{"compound": "amorphous InGaZnO4 with a low mass density of 4.75 g cm⁻³", "system": "O atom (bonded to 3 In and 1 Ga at 1.88 to 2.64 Å), defect-free, quenched sample 6", "method": "r2SCAN with semicore states", "remark": "such values missed their lab check; a learned potential made the glass", "¹⁷O NMR quadrupolar coupling parameter C_Q [MHz]": 1.33}